| Compound | Symmetry | Functional | E_mix (ref. NaSrAs and NaBaAs, both F-43m) [meV/atom] |
|---|---|---|---|
| ordered NaBa0.5Sr0.5As | P-4m2 | CAM-B3LYP | 7.518 |